We ran r2SCAN on Au4LaAs (#216) and found that its volume-normalised absorption cross-section of a small spherical particle in water over 400–700 nm is 13 μm²/μm³ and its volume-normalised absorption cross-section of a small spherical particle in water over 700–1350 nm is 2.8 μm²/μm³.